DFT results

crystal  system  method  remark  result
gas-phase dissociative electron attachment e⁻ + AlH2(NEtMe) → AlH(NEtMe) + H⁻  -  PBE0-D3(BJ)//ωB97X-D3(BJ)  not checked against measurements  thermochemical threshold energy at 0 K 2.84 eV
amorphous HfO2 with 6.7 OH per 100 Å² of surface  methanesulfonic acid adsorbed, 1.19 nm² cell  r²SCAN+rVV10  one patch of a glass that a learned potential made  shortest distance from the molecule's H to the surface's O 1.44 Å; shortest distance from the molecule's O to the surface's H 2.26 Å; elongation of the molecule's most stretched O-H bond on adsorption 9 %; net Bader charge of the adsorbed molecule -0.08 e
amorphous InGaZnO4 quenched at 3 K/ps  O atom (neighbours Ga at 1.88 Å (which has 4 O), Ga at 2.00 Å (3 O), Zn at 2.08 Å (4 O), Zn at 2.30 Å (4 O); 2.47 Å from the defect) at an O vacancy (charge 0; the missing O was bonded to 2 Ga and 2 Zn; nearest metals Ga at 1.5 Å, Zn at 1.8 Å, Zn at 1.9 Å, Ga at 2.4 Å and Zn at 3.5 Å), 1 eV broadening, energy scale calibrated to ZnO's measured peak  LAK with a full core hole on r²SCAN geometries  such values missed their lab check; a learned potential made the glass  onset of the O K-edge absorption (where the cross-section reaches 0.25 Mb) 532.41 eV; centroid of the O K-edge absorption (over 528 to 548 eV) 538.23 eV; peak energy of the O K-edge absorption (the only peak) 535.8 eV
reaction MoCl5* + SiI3* → MoCl4* + SiClI3* on the Si-terminated Mo3Si(110) surface  -  rev-vdW-DF2  this method puts whole depositions too far uphill  reaction energy (each species adsorbed separately) -0.20 eV
solid Al(C2H6Te)Br3 (C2H6Te has SMILES C[Te]C)  molecular crystal, space group Pbcm, 4 formula units per primitive cell  rev-vdW-DF2  this method missed its lab check on differences between like compounds; this functional's sublimation energies depend on the pseudopotentials  static sublimation energy (no vibrations) 110.2 kJ/mol; sublimation enthalpy at 298 K 105.1 kJ/mol; energy to separate the crystal into unrelaxed molecules 126.9 kJ/mol; energy change of a free molecule on relaxing from its shape in the crystal -16.7 kJ/mol
Li + Li system (two neutral atoms in free space)  lowest electronic state found, relative to the separate atoms  scalar-relativistic r²SCAN  not checked against measurements  interaction energy (0.05 Å apart) 2025.0 eV; interaction energy (0.07 Å apart) 1318.3 eV; interaction energy (0.1 Å apart) 812.8 eV; interaction energy (0.125 Å apart) 591.7 eV; interaction energy (0.15 Å apart) 452.2 eV; interaction energy (0.2 Å apart) 291.1 eV
reaction SiHCH3* → CH3* + SiH* on Ru/Si-terminated CsCl-type RuSi(110)  -  rev-vdW-DF2  not checked against measurements  reaction energy (each species adsorbed separately) 0.86 eV
Al-substituted rutile TiO2 (16-f.u. supercell, 2 Al_Ti, 1 oxygen vacancy)  lowest arrangement found, (110) film at 0% biaxial strain, space group Fmm2, the ideal rutile cell's axes a ≤ b, single domain at 0 K and fixed strain  DFT-LDA  the same calculation in r2SCAN+rVV10 missed its lab check; functionals disagree on whether it's polar; for one orientation of the dopants; the cell is polar, so this may be a frozen ferroelectric's response; undoped rutile TiO2 comes out much too soft  lowest principal static permittivity 60.1; middle principal static permittivity 102; highest principal static permittivity 434
clean GaAs(110) with adsorbed ZrCl4  coverage 0.74 per nm², intact  r²SCAN+rVV10  -  deformation energy of the surface 0.37 eV; deformation energy of the adsorbate 1.14 eV; interaction energy of the deformed adsorbate and surface -2.75 eV; nonlocal dispersion term of the adsorption energy -0.44 eV; zero-point energy change on adsorption 0.01 eV; highest harmonic wavenumber of the adsorbate 386 cm-1
reaction Rh(CH2CHCH2)3(gas) + 3 AlH(CH3)2(gas) ⟶ RhAl(solid) + 2 Al(CH3)3(gas) + 3 CH3CHCH2(gas)  -  optB88-vdW//rev-vdW-DF2  this method missed its lab check, putting depositions too far uphill  electronic reaction energy -5.30 eV; reaction free energy with each gas at 1 bar (200 °C) -5.83 eV; reaction free energy with each gas at 1 bar (300 °C) -5.99 eV; reaction free energy with each gas at 1 bar (400 °C) -6.15 eV
antiparallel bilayer ZrSe2 sliding from AbC AcB to AbC BaC stacking  sites lettered from the bottom, anions in capitals  r²SCAN+rVV10  not checked against measurements  energy of a shear domain wall (Frenkel-Kontorova model) 0.640 eV/nm; energy of a tensile domain wall (Frenkel-Kontorova model) 1.005 eV/nm; width of a tensile domain wall (Frenkel-Kontorova model) 7.20 nm
a proton bound to O at the 180° domain wall on (010) in polar orthorhombic (Pca21) Hf0.5Zr0.5O2  with the tetragonal pattern reversed and the polar layers in register, which is locally Pbca, cations ordered in planes that alternate along c, charge +1, defect at (0.25, 0.75, 0.25) of the non-polar parent's cell, 3-fold O site, one defect per 53 Å² of wall, wall moving with oxygen crossing the cation plane  HSE06 on r²SCAN+rVV10 geometries  not checked against measurements; uncorrected for its images' field, which can attract the wall  barrier for the wall to step through the defect (easier direction) 0.803 eV; barrier for the wall to step through the defect (harder direction) 0.862 eV; highest overall climb for the wall to pass the defect (easier direction) 0.948 eV; highest overall climb for the wall to pass the defect (harder direction) 0.967 eV
hexagonal lanthanum sesquioxide  complex formed by an oxygen interstitial and a hydrogen interstitial defect, charge 0, spin 1/2, about Cs symmetry, nucleus: La with 7 O at 2.32 to 2.68 Å, 2.32 Å from the atom with the most spin  PBEsol on HSE06 geometries  this charge is never the stable one  net spin on the atom (in its Voronoi cell) 0.031 electrons
an interstitial O2 molecule in amorphous Ga2O3  mean over sites beside voids  DFT (r2SCAN)  a learned potential made the glass; not checked against measurements, and a related check on crystals missed  effective correlation energy U -0.25 eV
amorphous Ga-Zn oxide (Ga:Zn = 5:1)  Zn atom (neighbours O at 1.91, 2.00, 2.06, 2.16 and 2.34 Å; nearest metal Ga at 2.81 Å; 6.13 Å from the defect) at an O vacancy holding one H (charge 0; as H on metal; the missing O was bonded to 3 Ga; nearest metals Ga at 1.8 Å, Ga at 1.9 Å, Ga at 2.3 Å, Ga at 2.9 Å and Ga at 3.3 Å)  DFT (r2SCAN)  a learned potential made the glass; this form is never the stable one in HSE06  net s spin on the atom (in its PAW sphere) 0.008 electrons; net p spin on the atom (in its PAW sphere) 0.004 electrons; net d spin on the atom (in its PAW sphere) 0.003 electrons
gaseous P(OH)2⁺  singlet, cation of: dihydroxophosphorus  ωB97X-D3(BJ)  -  shortest P-O distance (center to ligand) 1.536 Å; longest P-O distance (center to ligand) 1.554 Å; O-P-O angle 103 degrees
dissociation C6H8O7 ⇌ C6H7O7⁻ + H⁺ in water  ligand, in any protonation state: citrate  PBE0-D3(BJ)/SMD//B3LYP-D4 with 12 explicit outer waters  the method's mean absolute error on like measurements is 1.6 log units  pKa at 25 °C 1.9
amorphous In-Ga-Zn oxide (In:Ga:Zn = 1:1:2)  O atom (neighbours Zn at 1.88 Å (which has 3 O), Zn at 1.98 Å (4 O), Zn at 2.07 Å (4 O), In at 2.17 Å (6 O); 3.48 Å from the defect) at an O vacancy holding one H (charge -1; as H on metal; the missing O was bonded to 2 In and 2 Zn; nearest metals In at 1.7 Å, Zn at 1.9 Å, Zn at 2.0 Å, Zn at 2.6 Å and Zn at 3.3 Å)  LAK ΔSCF on r²SCAN geometries  not checked against measurements; a learned potential made the glass; it may ionize in a larger cell; metals trap two of the electrons, and in HSE06 such forms are almost never as stable as charge +1; includes a lasting rearrangement of the glass; without the cell's charged background, about 0.2 eV higher per unit of positive charge  core-level O 1s binding-energy shift (relative to its element's mean in the defect-free film) 0.16 eV
unsupported 8-cation-layer (011) slab cleaved from ferroelectric o-Hf0.5Zr0.5O2 (Pca21)  polar axis c, Hf and Zr in alternate planes, with 2 H2O taken up on each face per 37 Å² cell  r²SCAN on r²SCAN+rVV10 geometries  not checked against measurements; includes the effect of the field from its faces' net charge; it may have no barrier to the lower form; only metastable  excess energy per surface area (mean of both faces, relative to the crystal and free H2O at 0 K) 0.372 J/m²; energy relative to the bulk monoclinic (P21/c) phase and free H2O at 0 K 163.5 meV per cation
heavily Bi-doped 4H-SiC (P6_3mc) with 2.78% substitution on the C sublattice (1.3×10²¹ cm⁻³)  periodic array of neutral dopants, site beside 4 Si (hexagonal), at the undoped r2SCAN lattice, site symmetry 3m, no spin-orbit coupling  DFT (r2SCAN)  not checked against measurements; another form is close in energy, and other methods may prefer it; one dopant per cell can't show mixed charge states  number of free electrons per dopant 1
Al-substituted rutile TiO2 (16-f.u. supercell, 2 Al_Ti, 1 oxygen vacancy)  lowest arrangement found, (110) film strained 50% of the way to the lattice of IrO2, space group Cm, the ideal rutile cell's axes a ≤ b  r²SCAN+rVV10  not checked against measurements; the rutile cell can't hold a distortion that may lower it; for one orientation of the dopants  lattice constant a 4.515 Å; lattice constant b 4.515 Å; lattice constant c 3.051 Å; volume per formula unit 31.09 Å³; largest deviation of a cell angle from 90° 0.9 degrees
Al adatom on Al/Ni-terminated D513 Ni2Al3(11-20)  ideal cut  DFT (r2SCAN)  not checked against measurements; its lowest form is Al on Ni's site plus Ni adatom; this ideal face wouldn't be stable in equilibrium  effective formation energy (against the bulk, stoichiometric crystal at 300 °C) -0.45 eV
product complex of the gas-phase silylation Mo((CH3)3CN)2(N(CH3)2)2 + SiH4 → Mo((CH3)3CN)2(N(CH3)2)(SiH3) + HN(CH3)2  singlet  ωB97X-D3(BJ)  -  H-N distance (bond that the reaction forms) 1.01 Å; H-N Mayer bond order (bond that the reaction forms) 0.94
PtF6 + AlCl3 → PtClF5 + AlCl2F (gas-phase ligand exchange)  -  ωB97M-V//ωB97X-D3(BJ)  not checked against measurements; the saddle lies below the separated products; strong spin-orbit coupling is left out  activation enthalpy at 298 K (from separated reactants, triplet path) -144.8 kJ/mol
Mn-doped m-Hf0.5Zr0.5O2 (P21/c), 3.12 cat% Mn, with 1.56% compensating O vacancies  stress-free, one quasi-random Zr16Hf15MnO63 cell  DFT (r2SCAN)  not checked against measurements  energy relative to the polar Pca21 phase -53.6 meV per formula unit
aqueous cleavage of the Si-Si bond of Si(BH3⁻)(SiH3)(OH)-SiH3 (a cluster model of silicon with boron) by HF2⁻  3 further explicit waters, etchant at 1 mol/L, direct path with no adduct  B3LYP-D4/C-PCM  this method missed its lab check; continuum solvation is poor at so high a charge  Gibbs energy rise at 25 °C (between the two points that set ωB97M-V's barrier) 106.6 kJ/mol
gas-phase dissociative ionization e⁻ + MoO2(OMe) → MoO2 + OCH3⁺ (rearranged) + 2 e⁻  -  r²SCAN-D4//ωB97X-D3(BJ)  not checked against measurements  thermochemical threshold energy at 0 K 11.79 eV
SiI2N(C(CH3)(NCH(CH3)2))(CH(CH3)2)* → SiIN(C(CH3)(NCH(CH3)2))(CH(CH3)2)* + I* on the Co/Si-terminated CoSi(100) surface  -  RPBE//rev-vdW-DF2  close to its periodic image, so may depend on the cell's size; no saddle, as the path falls straight to the products  energy of the proposed path's top above the adsorbed reactant 0.03 eV
*CH3C(CH)CHC(CH3)CH2O + *O → *CH3C(C)CHC(CH3)CH2O + *OH on Ru(10-11)  -  rev-vdW-DF2  this method missed its lab check  activation barrier from the separately adsorbed reactants 1.34 eV
Ca + Ag system (two neutral atoms in free space)  lowest electronic state found, spin-unrestricted  scalar-relativistic PBE0  unlike r2SCAN's  net number of unpaired spins (0.6 Å apart) 1
bare NiSi(010), in the setting Pnma, whose b is the shortest axis  surface Si atom (bonded to 4 Ni and Si, and to N of the adsorbate; level with the adsorbate-free surface's top heavy atom; one of 2 alike) beside intact adsorbed benzotriazole, coverage 0.89 per nm²  r²SCAN ΔSCF on r²SCAN+rVV10 geometries  its lab check passed, but had no case like this; the thin slab distorts; the surface is metastable, as it has a lower form  core-level Si 2p3/2 binding energy (from the Fermi level, calibrated to one measured line) 99.62 eV; core-level Si 2p3/2 binding-energy shift (relative to the substrate's own line) 0.05 eV; initial-state part of the Si 2p3/2 shift (relative to the substrate's own line) -0.06 eV; final-state (screening) part of the Si 2p3/2 shift (relative to the substrate's own line) 0.11 eV
Cr + Kr system (two neutral atoms in free space)  lowest electronic state found, spin-unrestricted  scalar-relativistic LDA  unlike r2SCAN's  net number of unpaired spins (0.25 Å apart) 0.00; net number of unpaired spins (0.7 Å apart) 0.00; net number of unpaired spins (1.8 Å apart) 4